Simulation summary

## initially bare rutile TiO2(110), after replacing 2.6 O per nm² by 2 Cl each, reaction O(surface) + 2 HCl(g) → 2 Cl(surface) + H2O(g), 1.15 nm² cell
RPBE//r2SCAN+rVV10 results
remark: not checked against measurements; a rebuilt layer, which a real surface needn't reach; sensitive to the slab's thickness
mean reaction energy (from zero up to this coverage): -0.26 eV
mean reaction energy (from 1.7 per nm² up to this coverage): 0.18 eV

## Σ11 (441)/(-2-25)[1-10] asymmetric tilt grain boundary in bcc W
r²SCAN results
radius of the largest interstitial hole, to the nearest nucleus: 2.20 Å

## 2-atom Ir cluster on Si(100)-(2×1):H with one H on each dimer atom, minimum-energy geometry found, adsorbate–surface reaction allowed
HSE06+D3(BJ)//r2SCAN+rVV10 results
remark: the same calculation in r2SCAN+rVV10 missed its lab check; it reacts with the surface, and a lower structure may well be missing; the program warned about an electronic state
binding energy per atom against isolated adatoms (positive if bound): 0.15 eV

## AlN, interstitial aluminum (Al_i), charge +2, spin 1/2, about C3v symmetry, nucleus: N with 4 Al at 1.87 to 1.89 Å, 5.7 Å from the atom with the most spin, mean of 3 alike
HSE06 results
remark: this charge is never the stable one; rough, as it's sensitive to the k-mesh
isotropic ¹⁴N hyperfine coupling a: 4.00 MHz
axial ¹⁴N hyperfine coupling b (A∥ = a + 2b): 0.27 MHz

## clean NiSi(010) surface (indexed in Pnma with b as the shortest axis), Cl atom (bonded to W, and to Ni of the surface) of intact adsorbed WOCl4, adsorption density 0.89 nm⁻²
r2SCAN on r2SCAN+rVV10 geometries results
remark: the thin slab distorts; the surface is metastable, as it has a lower form; at best metastable, as a reacted form is lower
Bader charge of Cl (ground state): -0.52 e
Bader charge of Cl (with the core hole, counting its charge): -0.02 e
adsorbate's gain of Bader electrons with the core hole (which overstates the charge transfer): 0.72

## a-InGaZnO4 model prepared by cooling at 270 K/ps, Ga atom (bonded to 4 O; 3.93 Å from the defect) at an O vacancy holding two H (charge 0; as two H on metals; the missing O was bonded to 1 In, 1 Ga and 2 Zn; nearest metals Ga at 1.8 Å, Zn at 2.0 Å, In at 2.2 Å, Zn at 2.3 Å and In at 3.6 Å)
HSE06 on r2SCAN geometries results
remark: such values missed their lab check; a learned potential made the glass
quadrupole coupling C_Q of ⁷¹Ga: -17.3 MHz

## ZrAl (space group Cmcm), stoichiometric crystal
RPBE + transition-state theory with r2SCAN vibrations results
remark: the same calculation in r2SCAN missed its lab check on diffusion in compounds; a lower path may exist
Arrhenius activation energy at 300 °C of the net-transport (not tracer) diffusivity of Al (along b): 4.03 eV
log10 of the net-transport (not tracer) diffusivity of Al in cm²/s at 100 °C (along b): -53.7
log10 of the net-transport (not tracer) diffusivity of Al in cm²/s at 300 °C (along b): -34.7
log10 of the net-transport (not tracer) diffusivity of Al in cm²/s at 400 °C (along b): -29.5

## the gas-phase dissociation Si(CH2tBu)(OMe)3 → Si(CH2tBu)(OMe)2 + OCH3
r2SCAN-D4//ωB97X-D3(BJ) results
remark: not checked against measurements
bond dissociation energy at 0 K: 4.90 eV

## clean C54-TiSi2(001), N atom (bonded to 2 C, and to Si and Ti of the surface) of intact adsorbed pyridine, adsorption density 0.64 nm⁻²
RPBE ΔSCF on r2SCAN+rVV10 geometries results
remark: not checked against measurements; the thin slab distorts; the surface is metastable, as it has a lower form
core-level N 1s binding-energy shift (relative to N bonded to 2 C in gaseous pyridine, after adding the adsorbate-free surface's work function): -2.05 eV

## RuCp2 adsorbed on amorphous Al2O3 with 7.2 F per nm², coverage 0.90 per nm², intact
ωB97M-V//r2SCAN+rVV10 results
remark: not checked against measurements; one small patch, and a learned potential made the glass; the surface is metastable, as it has a lower form
adsorption energy (negative if bound): -1.03 eV

## a-InGaZnO (In:Ga:Zn = 2:1:1), Zn atom (bonded to 4 O at 1.96 to 2.06 Å), defect-free, melt-quenched sample 5
r2SCAN with semicore states results
remark: such values missed their lab check; a learned potential made the glass
quadrupole coupling C_Q of ⁶⁷Zn: -12.8 MHz

## the reaction CH3F* → CH3* + F* on Si-terminated TaSi2(10-12)
harmonic transition-state theory on rev-vdW-DF2 results
remark: this method missed its lab check on barriers
log10 of the forward rate constant in s⁻¹ (200 °C): 4.9
log10 of the forward rate constant in s⁻¹ (300 °C): 6.1
log10 of the forward rate constant in s⁻¹ (400 °C): 7.1
log10 of the backward rate constant in s⁻¹ (300 °C, per site at unit coverages): -10.2
log10 of the reaction probability per collision from the gas (300 °C): -6.1